Relaxed structures from a DFT study of interstitial O near the interface of Al2O3 on Si(001)

They can include metastable forms and reference structures, such as a clean host or a free molecule. Learned potentials proposed many of the starting structures, and made any amorphous part.

A periodic cell (Al108H8O187Si208), relaxed in HSE06:
511
Lattice="10.8885 10.8885 0 -10.8885 10.8885 0 0.0498 0.3116 31.9149" pbc="T T T"
O 1.425 4.242 0.098
O -6.865 7.092 0.131
O 1.48 15.118 0.058
Si 4.941 6.029 0.427
Si 0.216 5.299 0.548
Si -5.791 5.921 0.538
Si 7.72 8.95 0.528
Si -4.888 10.428 0.51
Si 5.96 10.529 0.47
Si -2.518 2.597 0.553
Si -2.502 13.473 0.575
Si 0.255 16.142 0.553
Si -0.186 0.475 0.692
Si 2.558 3.206 0.731
Si -7.865 8.244 0.732
Si 2.931 8.268 0.715
Si -3.16 8.771 0.668
Si -0.199 11.329 0.664
Si 2.58 14.055 0.709
Si 6.585 7.233 1.591
Si 1.331 6.969 1.848
Si -4.02 12.233 1.845
Si 6.855 12.268 1.85
Si 1.371 17.835 1.819
Si -1.338 4.176 1.895
Si -4.098 6.978 1.851
Si -1.402 9.713 1.898
Si 9.481 9.725 1.877
Si 1.469 12.382 1.945
Si -1.189 14.923 1.945
Si 1.432 1.567 1.989
Si 4.121 4.393 1.967
Si -6.588 9.671 2.006
Si 4.302 9.655 1.963
Si 4.105 15.23 1.992
O -3.289 16.926 2.032
Si -5.367 13.751 3.147
Si -2.698 5.6 3.183
Si 0.007 8.327 3.212
Si -8.048 11.044 3.248
Si 2.861 11.007 3.227
Si 5.515 13.746 3.179
Si 0.017 19.2 3.17
Si 0.001 2.87 3.34
Si 2.703 5.671 3.315
Si 8.197 11.047 3.345
Si -2.493 16.267 3.299
Si 2.705 16.542 3.323
Si -5.354 8.269 3.385
Si 5.535 8.312 3.384
Si -2.686 11.035 3.362
Si 0.107 13.639 3.371
Si -9.48 9.671 4.549
Si -4.034 4.227 4.567
Si -1.347 6.963 4.585
Si 1.431 9.663 4.565
Si -6.729 12.442 4.593
Si 4.162 12.411 4.597
Si -4.013 15.047 4.609
Si -1.298 17.837 4.601
Si -1.328 1.51 4.691
Si 1.384 4.258 4.652
Si -6.786 6.957 4.684
Si 4.121 6.957 4.668
Si -4.009 9.644 4.713
Si 6.896 9.657 4.712
Si -1.305 12.359 4.713
Si 1.41 15.114 4.665
Si 0.07 0.127 5.965
Si -2.694 2.898 5.996
Si 2.774 2.88 5.97
Si -5.397 5.566 5.968
Si 0.023 5.621 5.984
Si 5.508 5.557 5.955
Si -8.146 8.338 5.987
Si -2.651 8.288 6.033
Si 2.766 8.328 5.991
Si 0.088 10.99 5.992
Si -5.399 11.056 5.991
Si 5.501 11.05 6.001
Si -2.673 13.738 6.03
Si 2.794 13.747 5.986
Si 0.051 16.485 6.001
Si -2.636 19.169 6.02
Si 1.417 1.5 7.329
Si 4.141 4.227 7.326
Si -1.323 4.25 7.349
Si 6.856 6.921 7.341
Si 1.409 6.964 7.348
Si -6.775 9.69 7.341
Si 4.125 9.685 7.349
Si 1.424 12.381 7.344
Si 4.148 15.107 7.34
Si -1.275 20.555 7.344
Si -4.043 6.925 7.351
Si -1.272 9.653 7.36
Si -4.032 12.382 7.381
Si 6.856 12.411 7.365
Si -1.315 15.127 7.36
Si 1.416 17.848 7.358
Si 0.042 2.862 8.689
Si -2.673 5.593 8.724
Si 2.788 5.588 8.687
Si -5.404 8.312 8.692
Si 0.068 8.316 8.728
Si 5.495 8.305 8.691
Si -8.129 11.032 8.712
Si -2.641 11.017 8.711
Si 2.768 11.026 8.721
Si 8.246 11.034 8.694
Si 0.049 13.744 8.701
Si -5.402 13.77 8.703
Si 5.491 13.771 8.716
Si -2.67 16.478 8.722
Si 2.794 16.474 8.695
Si 0.064 19.211 8.717
Si 1.415 4.227 10.032
Si -4.013 9.657 10.049
Si 6.88 9.665 10.039
Si -6.76 12.398 10.039
Si 4.132 12.396 10.046
Si 1.417 15.115 10.038
Si -1.306 1.506 10.087
Si -4.028 4.229 10.076
Si -6.741 6.94 10.073
Si 4.146 6.939 10.067
Si -1.312 6.976 10.062
Si -9.484 9.676 10.093
Si 1.408 9.673 10.101
Si -1.305 12.389 10.094
Si -4.032 15.115 10.068
Si -1.312 17.869 10.056
Si 2.754 2.846 11.391
Si -2.698 2.857 11.443
Si -5.341 5.612 11.448
Si 0.058 5.608 11.373
Si -8.117 8.294 11.423
Si -2.667 8.314 11.45
Si 2.775 8.291 11.425
Si 8.222 8.32 11.443
Si -5.357 11.064 11.366
Si 5.536 11.062 11.368
Si -2.701 13.745 11.441
Si 2.757 13.734 11.396
Si -5.343 16.498 11.442
Si 0.057 16.5 11.371
Si 0.04 0.139 11.477
Si 0.042 11.025 11.482
Si -1.336 4.288 12.707
Si -6.694 9.685 12.672
Si 4.197 9.684 12.673
Si -6.718 15.066 12.693
Si 4.172 15.067 12.696
Si -1.338 15.179 12.703
Si 1.413 1.517 12.813
Si 1.393 6.931 12.783
Si -4.05 12.373 12.834
Si 1.414 12.405 12.817
Si 6.841 12.372 12.835
Si 1.391 17.822 12.782
Si -3.975 6.96 12.861
Si -1.357 9.682 12.853
Si 9.531 9.684 12.851
Si -3.976 17.851 12.853
Si 2.833 5.517 14.011
Si 2.832 16.407 14.009
Si -0.039 2.939 14.06
Si -5.353 8.42 14.105
Si 5.537 8.419 14.105
Si -8.019 10.99 14.06
Si 2.872 10.989 14.062
Si -0.041 13.83 14.058
Si -2.597 5.567 14.228
Si -0.001 8.274 14.165
Si -5.429 13.755 14.167
Si 5.462 13.754 14.168
Si -2.599 16.458 14.223
Si -0.002 19.164 14.164
Si -2.73 11.038 14.274
Si 8.16 11.037 14.275
Si -6.726 6.965 15.262
Si 4.163 6.965 15.263
Si 1.45 4.189 15.36
Si -9.436 9.667 15.357
Si 1.454 9.666 15.358
Si 1.449 15.078 15.358
Si -1.383 1.654 15.52
Si -1.385 12.544 15.518
Si -4.04 15.085 15.526
Si 6.849 15.083 15.529
Si -6.78 12.367 15.552
Si 4.109 12.367 15.553
Si -1.28 6.941 15.681
Si -4.112 9.687 15.71
Si 6.777 9.687 15.711
Si -1.281 17.831 15.678
Si -10.413 11.489 16.397
Si 0.475 11.489 16.394
Si -5.18 5.901 16.641
Si 5.71 5.902 16.643
Si 2.683 8.13 16.615
Si -8.726 13.173 16.562
Si 2.162 13.174 16.56
Si 2.682 19.019 16.614
Si 0.527 5.803 16.757
Si 0.525 16.693 16.755
Si -2.906 8.105 17.021
Si -2.926 13.616 17.042
Si 7.963 13.615 17.044
Si -2.905 18.994 17.022
O 1.579 7.014 17.147
Si -5.285 11.325 17.086
Si 5.604 11.325 17.087
O 1.577 17.904 17.145
O -4.029 6.915 17.277
O -4.028 17.803 17.279
O -3.915 12.274 17.503
O 6.974 12.272 17.505
H 4.936 5.342 17.767
O -7.297 8.712 17.799
O 3.591 8.712 17.801
H -10.724 11.196 17.826
H 0.163 11.197 17.822
H 4.934 16.231 17.765
O 2.181 2.358 18.223
O 0.441 5.044 18.206
O 2.18 13.246 18.222
O 0.438 15.934 18.204
O -2.366 8.757 18.389
O 8.526 8.757 18.389
O -2.599 3.346 18.472
O -2.601 14.235 18.471
O -5.686 11.269 18.72
O 5.201 11.271 18.721
Al 1.065 3.627 19.247
Al 1.061 14.517 19.245
O -9.399 10.034 19.291
O 1.485 10.035 19.288
Al -9.277 11.743 19.281
Al 1.609 11.743 19.28
Al -3.861 11.779 19.403
Al 7.028 11.778 19.405
Al -7.161 8.265 19.456
Al 3.728 8.265 19.458
O 2.499 4.668 19.606
O -5.462 7.607 19.619
O 5.426 7.607 19.62
O -2.105 11.496 19.602
O 8.785 11.496 19.604
O 2.496 15.557 19.604
O 0.346 2.052 19.682
O 0.343 12.941 19.678
Al 1.159 6.046 19.755
O -5.478 15.59 19.83
O 5.407 15.59 19.828
Al 1.157 16.935 19.753
O -2.972 5.61 19.863
Al -2.243 9.633 19.928
Al 8.647 9.633 19.929
O -2.971 16.499 19.863
O 2.242 7.476 20.001
O 2.243 18.363 19.999
Al -3.25 3.773 20.144
Al -4.633 6.149 20.053
O -0.199 7.202 20.097
Al -3.251 14.663 20.143
Al -4.631 17.039 20.054
O -0.199 18.092 20.097
O -3.979 10.166 20.306
O 6.91 10.164 20.303
O -4.306 13.186 20.31
O 6.583 13.186 20.309
Al 0.852 8.781 20.356
Al -6.442 11.104 20.403
Al 4.444 11.105 20.404
Al 0.854 19.668 20.357
O -7.986 11.947 20.494
O 2.898 11.945 20.495
Al -1.054 1.598 20.627
Al 3.904 4.425 20.585
O 0.276 4.673 20.573
Al -1.055 12.487 20.625
Al 3.901 15.314 20.583
O 0.272 15.564 20.57
Al -1.77 6.63 20.703
O -6.602 9.41 20.684
O 4.287 9.411 20.685
Al -1.768 17.518 20.704
O -0.725 9.62 20.809
O -0.722 20.51 20.809
Al -4.865 8.722 20.963
Al 6.024 8.724 20.964
O -2.815 8.104 21.081
O -2.812 18.994 21.082
O -1.818 3.128 21.157
O -1.819 14.016 21.157
O -6.751 13.919 21.634
O 4.135 13.919 21.63
O -4.772 6.601 21.799
O 6.118 6.603 21.8
O -5.655 11.619 21.913
O 5.236 11.62 21.912
O -0.274 0.924 22.039
O 3.415 5.493 22.013
O -0.271 11.813 22.035
O 3.412 16.382 22.012
Al -0.449 4.436 22.142
O 1.373 9.204 22.113
Al -8.071 12.788 22.053
Al 2.812 12.792 22.052
Al -5.031 13.385 22.06
Al 5.855 13.386 22.06
O -3.954 14.939 22.054
O 6.935 14.94 22.051
Al -0.449 15.322 22.142
O 1.374 20.086 22.116
O -1.8 5.69 22.23
O -1.801 16.576 22.231
O 1.536 3.109 22.379
O 1.53 14.002 22.374
Al -0.249 10.031 22.517
Al -0.245 20.918 22.518
O -4.675 9.135 22.729
O 6.216 9.139 22.73
Al 4.662 6.463 22.759
Al 4.66 17.35 22.759
Al -2.684 8.439 22.885
Al 8.207 8.441 22.886
Al -4.222 10.928 22.903
Al 6.668 10.931 22.906
O -3.52 12.554 22.904
O 7.367 12.557 22.905
Al -2.559 3.117 22.963
Al 2.178 4.638 22.976
Al -2.56 14.005 22.964
Al 2.175 15.529 22.975
Al -3.664 5.571 23.098
O 0.725 5.599 23.051
Al -3.661 16.461 23.097
O 0.722 16.49 23.052
O -0.895 8.3 23.181
O -2.544 10.21 23.25
O -0.894 19.189 23.182
O -6.904 7.961 23.259
O 3.986 7.964 23.256
O 8.348 10.213 23.253
O -8.714 11.768 23.318
O 2.176 11.775 23.323
O -0.813 3.164 23.432
Al -8.461 8.76 23.41
Al 2.429 8.765 23.404
O -0.815 14.051 23.433
Al 0.434 1.802 23.499
Al 0.429 12.687 23.503
Al 0.017 6.986 23.939
Al 0.019 17.877 23.944
O -3.235 7.146 23.958
O -5.589 13.614 23.967
O 5.293 13.619 23.963
O -5.397 16.453 23.992
O 5.489 16.451 23.992
O -3.232 18.037 23.957
O -0.151 10.825 24.238
O -0.141 21.705 24.241
O -2.926 4.347 24.301
Al -5.908 9.173 24.274
Al 4.982 9.178 24.27
O -2.924 15.237 24.303
O 2.994 4.137 24.436
O 2.989 15.022 24.431
O -5.157 10.822 24.489
O 5.728 10.828 24.49
O 1.468 7.834 24.565
O 1.467 18.723 24.576
O -7.688 9.75 24.718
O 3.202 9.755 24.713
Al -6.13 15.085 24.703
Al 4.749 15.087 24.705
Al -1.761 10.477 24.834
Al 9.135 10.477 24.835
Al -8.741 11.324 25.075
Al 2.155 11.334 25.079
Al -5.803 12.306 25.086
Al 5.083 12.313 25.085
O 1.052 2.049 25.281
O -0.623 6.143 25.349
O 1.051 12.941 25.285
O -0.622 17.042 25.356
Al -2.013 5.062 25.586
Al -3.49 7.679 25.647
Al 7.403 7.682 25.645
O -5.179 8.29 25.645
O 5.714 8.296 25.641
Al -2.009 15.956 25.585
O -2.332 9.04 25.696
O 8.558 9.043 25.697
O -7.435 12.451 25.674
O 3.454 12.464 25.691
Al 2.338 3.135 25.841
Al 2.322 14.046 25.848
Al 2.002 8.437 26.185
O -2.345 11.477 26.193
O 8.546 11.481 26.189
Al 2.002 19.327 26.198
O -3.157 6.099 26.44
O -9.443 10.223 26.44
O 1.442 10.221 26.426
O -3.149 16.994 26.44
O -6.383 15.222 26.478
O 4.493 15.231 26.481
O 1.851 4.878 26.587
O -5.01 12.889 26.568
O 5.884 12.911 26.557
O 1.85 15.799 26.564
O 3.471 7.433 26.739
O -1.019 4.22 26.807
O -1.017 15.115 26.807
O 3.471 18.326 26.762
Al 0.279 5.739 26.909
Al 0.283 16.636 26.918
Al 3.405 5.699 27.038
Al 3.396 16.592 27.062
O 0.801 7.514 27.165
Al -3.532 12.251 27.195
Al 7.356 12.259 27.182
O 0.799 18.412 27.186
Al -5.695 8.111 27.421
Al 5.193 8.113 27.41
Al -2.656 9.754 27.355
Al 8.229 9.761 27.353
O -3.634 8.286 27.666
O 7.257 8.291 27.671
Al -10.47 10.863 27.749
Al 0.411 10.865 27.729
Al -6.147 13.747 27.683
O -8.124 13.755 27.71
O 2.731 13.784 27.72
Al 4.731 13.759 27.67
O -0.944 9.723 27.947
O -0.949 20.62 27.946
Al -1.213 2.984 27.998
Al -1.218 13.875 27.989
O 5.664 6.539 28.23
Al -3.265 6.589 28.165
O -3.827 10.88 28.231
O 7.047 10.889 28.217
O -2.924 13.533 28.186
O 7.968 13.533 28.18
Al -3.262 17.481 28.164
O -0.262 1.527 28.331
O -5.225 6.542 28.263
O -0.269 12.416 28.314
O -6.188 9.42 28.392
O 4.693 9.418 28.384
O -1.451 6.896 28.539
Al -0.238 8.131 28.467
Al -0.248 19.032 28.481
O -1.448 17.785 28.554
O 0.508 5.233 28.672
O 4.419 12.247 28.74
O 0.512 16.12 28.683
Al 1.909 4.198 28.784
O 3.325 5.271 28.805
O -6.446 12.239 28.79
Al 1.906 15.087 28.845
O 3.325 16.162 28.839
O -9.085 10.952 28.943
O 1.794 10.952 28.924
Al 2.695 12.441 28.933
Al -8.174 12.437 28.95
O -5.268 14.661 28.956
O 5.61 14.665 28.954
Al -5.424 10.747 29.137
Al 5.441 10.767 29.107
O -2.919 5.225 29.286
O -2.923 16.119 29.29
Al 5.001 5.397 29.373
Al 5.008 16.288 29.415
Al -3.585 14.531 29.549
Al 7.294 14.528 29.532
Al -1.068 5.416 29.621
Al -1.071 16.301 29.633
O -0.98 3.517 29.682
O -0.987 14.401 29.675
O 1.658 2.723 29.857
O 0.592 8.583 29.855
O 1.645 13.59 29.877
O 0.551 19.505 29.881
Al -0.014 2.095 30.172
Al -0.039 12.968 30.162
Al -9.488 9.96 30.388
Al 1.374 9.964 30.363
O 5.625 11 30.825
O -5.176 10.912 30.855
O 0.352 11.327 31.002
O -10.474 11.355 31.046
O -5.44 16.491 30.996
O 5.511 16.453 31.037
H 8.198 8.927 31.053
O -0.597 6.007 31.177
H -2.682 8.706 31.203
O -3.326 14.105 31.187
O 7.544 14.064 31.158
O -0.593 16.846 31.205
O -8.29 9.606 31.525
H 3.435 13.746 31.537
O 2.503 9.711 31.592
H -7.504 13.764 31.551
O -1.095 2.011 31.898
O 3.803 7.371 31.883
O -1.102 12.878 31.885
